Simulation summary

| formula | symmetry | case | method | remark | calculated energy band gap [eV] | measured |
|---|---|---|---|---|---|---|
| GeSi4C4Sn | I-4, No. 82 | uniaxially strained by +0.75% along [001] | HSE | - | 1.74 | - |
| Cd3HgS2Se2 | R3m, No. 160 | - | optB86b-vdW | doubtful: the gap is so narrow that the bands may be crossed or inverted | 0.14 | - |
| ordered In0.75Ga0.25Bi | P-43m, No. 215 | - | DFT-LDA | - | 0.00 | - |
| InScCu2O2Te2 | P4mm, No. 99 | - | HSEsol | - | 0.00 | - |
| ScPd5As | P4/mmm | - | AM05 | - | 0.00 | - |
| Ag2Pt3Zn | P4/mmm, No. 123 | - | v2-sregTM | - | 0.00 | - |
| FeIn3 | P4_2/mnm, No. 136 | - | HSE | doubtful: a missing or small moment may come from starting with too little spin, or none | 0.51 | - |
| In2GaAlN4 | P-42m, No. 111 | -2% biaxial strain parallel to (001) | HSE | - | 1.93 | - |
| SrCaAgSb | F-43m, No. 216 | - | mBJ | - | 0.18 | - |
| lutetium niobate | P2/c, No. 13 | - | HSE | - | 4.97 | - |
| AuAgF6 | R-3, No. 148 | - | BEEF-vdW | doubtful: it relaxed to a cell whose proportions differ from the given one's by over 8% | 0.77 | - |
| LuScAu2O6 | P2/m, No. 10 | - | HISS | - | 2.61 | - |
| NaICl | P1, No. 1 | - | HISS | - | 3.42 | - |
| MgPb4Se5 | R3m, No. 160 | - | B3LYP+SOC | - | 1.44 | - |
| AuS | C2/m | -2.25% biaxial strain in the (100) plane, other dimensions held | B3PW91 | - | 1.84 | - |
| ordered Sn0.25Si0.75O2 | C2/m, No. 12 | using the GeSi3O8 cell parameters | HSE | - | 6.66 | - |
| Cu2HgSiS4 | I-42m, No. 121 | - | HSE | - | 1.58 | - |
| ScAlCO | R-3m | - | HSE | - | 1.20 | - |
| BeZn4Te5 | I-4m2, No. 119 | - | PBEsol0+SOC | - | 2.81 | - |
| Rb2Ca2SbBi | P4mm, No. 99 | - | GGA-PBEsol | - | 1.25 | - |
| Ca6Se3S2 | C2/m, No. 12 | - | GGA-PBEsol | doubtful: the gap is so narrow that the bands may be crossed or inverted | 0.07 | - |
| ZrRhPdAu | Pmmm, No. 47 | uniaxially strained by -0.8% along [010] | GGA-PBEsol | - | 0.00 | - |
| ordered Mg0.5Zn0.5O | P4/mmm, No. 123 | - | r²SCAN | - | 2.34 | Mg0.5Zn0.5O (alloy): band gap = 4.5 eV (film, metastable solid solution) |
| Na2HOBr | P2_1/m, No. 11 | - | HSE | - | 4.90 | - |